First-principles data

Crystal  Case  Functional  Remark  Result
clean β-Ga2O3(010) surface  C atom (in C3H9Si; bonded to 3 H and Si; one of 3 alike) of reacted SiMe3Cl (split into C3H9Si (on O) and Cl (on Ga)), coverage 0.73 per nm²  r2SCAN ΔSCF on r2SCAN+rVV10 geometries  not checked against measurements; the surface is metastable, as it has a lower form; other products may be lower  ΔBE(C 1s) vs. C bonded to 3 H and 1 Si in Me3SiCl(g) -0.33 eV; initial-state term of the C 1s BE shift, ref. C bonded to 3 H and Si in gaseous SiMe3Cl 0.90 eV; ΔBE_FS(C 1s) vs. C bonded to 3 H and Si in gas-phase (CH3)3SiCl -1.23 eV
clean Cu(100) surface  C atom (bonded to 3 H and C) of intact adsorbed acetic acid, coverage 0.99 per nm²  r2SCAN ΔSCF on r2SCAN+rVV10 geometries  not checked against measurements; the hole is probably overscreened in this small cell; a charge-transfer final state, so the main line may lie higher  C 1s CLS (reference: C bonded to 3 H and C in AcOH gas, adsorbate-free surface WF added) -0.63 eV; screening contribution to the C 1s binding energy shift with respect to C bound to 3 H and C in gaseous AcOH (adsorbate-free surface work function added) -1.64 eV
Mo(110)-(2×1)-O (θ = 1/2, 3-fold hollow sites)  C atom (in C9H21O3Ti; bonded to H, O and 2 C; one of 3 alike) of reacted Ti(OiPr)4 (split into C9H21O3Ti (on Mo and O) and C3H7O (on Mo)), coverage 0.55 per nm²  PBEsol ΔSCF on r2SCAN+rVV10 geometries  not checked against measurements; other products may be lower  core-level C 1s binding-energy shift (relative to C bonded to H, O and 2 C in gaseous Ti(OiPr)4, after adding the adsorbate-free surface's work function) -0.57 eV
bare (0001) surface of α-Al2O3  C atom (in C5H7O2; bonded to 3 H and C; one of 2 alike) of reacted acetylacetone (enol) (split into C5H7O2 (on Al) and H (on O)), coverage 0.73 per nm²  PBEsol ΔSCF on r2SCAN+rVV10 geometries  not checked against measurements; other products may be lower  core-level C 1s binding-energy shift relative to C bonded to 3 H and C in gaseous Hacac, a mean over 2 such atoms -0.72 eV
bare Si0.5Ge0.5(100), with buckled dimers (p(2×2))  C atom (in CH3In; bonded to 3 H and In) of reacted InMe3 (split into CH3In (on Ge and Si), CH3 (on Ge) and CH3 (on Si)), coverage 0.82 per nm²  PBEsol ΔSCF on r2SCAN+rVV10 geometries  not checked against measurements; one random arrangement of the alloy; other products may be lower  C 1s core-level shift relative to C bonded to 3 H and In in gas-phase InMe3 -0.97 eV
α-cristobalite SiO2(101) with 4.9 single silanols per nm²  C atom (in C6H17N3Zr; bonded to 2 H, N and Zr) of the adsorbed product of the step O-Zr(NMe2)3* + O → O-Zr(NMe2)2(NMeCH2)* + OH (earlier: Zr(NMe2)4 binds at O-H and loses NMe2 as HNMe2), coverage 0.61 per nm²  r2SCAN ΔSCF on r2SCAN+rVV10 geometries  not checked against measurements; the product may have lower forms; less sure, as electrons probably drifted into a level that the hole pulls down  C 1s core-level binding-energy shift relative to C bonded to 3 H and N in gaseous Zr(NMe2)4, averaged over 8 such atoms -1.22 eV; final-state (screening) part of the C 1s shift relative to C bonded to 3 H and N in gaseous Zr(NMe2)4, a mean over 8 such atoms -1.72 eV
clean Al(111) surface  C atom (bonded to H, 2 C and Hf; one of 5 alike) of intact adsorbed HfCp(NMe2)3, coverage 0.91 per nm²  r2SCAN ΔSCF on r2SCAN+rVV10 geometries  not checked against measurements; the hole is probably overscreened in this small cell; a charge-transfer final state, so the main line may lie higher  core-level C 1s binding-energy shift (relative to C bonded to H, 2 C and Hf in gaseous HfCp(NMe2)3, after adding the adsorbate-free surface's work function) -0.13 eV; final-state (screening) part of the C 1s shift (relative to C bonded to H, 2 C and Hf in gaseous HfCp(NMe2)3, after adding the adsorbate-free surface's work function) -1.61 eV
clean Ge(100)-p(2×2) with buckled dimers  C atom (bonded to 2 H and 2 C; one of 2 alike) of intact adsorbed Ru(EtCp)2, coverage 0.78 per nm²  PBEsol ΔSCF on r2SCAN+rVV10 geometries  not checked against measurements; partly dissociated, with a bond stretched by over 18%  core-level C 1s binding-energy shift (relative to C bonded to 2 H and 2 C in gaseous Ru(EtCp)2) -0.45 eV